Simulation summary

Q: What does r2SCAN+rVV10 give for ZrN(100), starting from the clean surface, with 7.2 N per nm² each exchanged for 2 O (surface area of 0.84 nm² per cell) (remark: a rebuilt layer, which a real surface needn't reach; from a provisional projection)?
A: The mean ICOHP of the intact Zr–N back bonds before modification, for surface Zr bonded to 1 O of the added atoms is -3.19 eV and the mean ICOHP of the intact Zr–N back bonds after modification, for surface Zr bonded to 1 added O is -3.43 eV.

Task: estimate the r2SCAN+rVV10 result for HF-modified GaN(0001) (5.7 HF adsorbed per nm², top Ga initially 75% NH2-capped and 25% NH3-capped) (surface area of 1.05 nm² per cell) (remark: from a provisional projection; the polar slab has an unscreened field).
Answer: mean ICOHP of the intact Ga–N back bonds before modification, for surface Ga bonded to 1 F of the added atoms -5.71 eV and mean ICOHP of the intact Ga–N back bonds after modification, for surface Ga bonded to 1 added F -5.84 eV